Computed values

| formula | case | theory | remark | result |
|---|---|---|---|---|
| bare amorphous InGaZnO4 | one impact of a neutral 25 eV Ar atom, incident along the normal, on a line that passes 0.86 Å from O 2.0 Å below the top and 1.02 Å from Zn 2.0 Å below the top, slab at 0 K | r2SCAN molecular dynamics | not checked against measurements; one trajectory, not a mean; a learned potential made the glass | number of the slab's bonds left broken (between the atoms that remain, after relaxing) 5; number of new bonds in the slab (between the atoms that remain, after relaxing) 9 |
| TiN(111), with a full layer of NH in the places of the next N | one impact of a neutral 25 eV Ar atom, incident along the normal, on a line that passes 1.44 Å from H 1.0 Å above the top and 1.54 Å from H 1.0 Å above the top, slab at 0 K | r2SCAN molecular dynamics | not checked against measurements; one trajectory, not a mean | number of the slab's bonds left broken 0.00 |
| bare p(2×2)-reconstructed Si0.5Ge0.5(100) surface with buckled dimers | one impact of a neutral 15 eV Ar atom, incident along the normal, aimed at a point 0.1 Å from the middle of the widest gap between the top atoms, on a line that passes 0.51 Å from Ge 2.9 Å below the top and 1.52 Å from Ge 4.3 Å below the top, slab at 0 K | r2SCAN molecular dynamics | not checked against measurements; one trajectory, not a mean | number of the slab's bonds left broken 0.00 |
| reconstructed a-Al2O3 surface with F | one impact of a neutral 35 eV Ar atom, incident along the normal, aimed at a point 0.1 Å from the highest Al atom, on a line that passes 0.84 Å from F 1.3 Å above the top and 0.10 Å from Al at the top, slab at 0 K | r2SCAN molecular dynamics | not checked against measurements; one trajectory, not a mean; a learned potential made the glass | number of the slab's bonds left broken (between the atoms that remain, after relaxing) 4; number of new bonds in the slab (between the atoms that remain, after relaxing) 6 |